First-principles data

Crystal; Theory; Remark; Result
gas-phase reaction ScCp2(OSiMe3) → ScCp2 + OSiMe3; PBE0-D3(BJ); not checked against measurements; "bond dissociation enthalpy at 298 K 497.1 kJ/mol; reaction entropy ΔSr (298 K, 1 bar) 195 J/(mol K)"
the gas-phase reaction Si(NCO)4 → Si(NCO)3 + NCO; ωB97M(2)//PBE0-D3(BJ); not checked against measurements; bond dissociation enthalpy at 298 K 523.2 kJ/mol
the gas-phase reaction BiH2(tBu) → BiH2 + tBu; PBE0-D3(BJ); not checked against measurements; "bond dissociation enthalpy at 298 K 163.0 kJ/mol; reaction entropy ΔSr (298 K, 1 bar) 179 J/(mol K)"
the gas-phase reaction BCl(NMe2)2 → B(NMe2)2 + Cl; PBE0-D3(BJ); not checked against measurements; "bond dissociation enthalpy at 298 K 499.4 kJ/mol; reaction entropy ΔSr (298 K, 1 bar) 145 J/(mol K)"